Calculated properties

tetragonal intermetallic CaIrGa3 (I4mm, #107) | HSE12 | density of states N(E) averaged over approximately EF ± 0.4 eV: 0.372 states/eV per atom